Formula	Space group	Theory	V/N [Å3/atom]
LaIrGe2	Cmcm	r²SCAN	20.9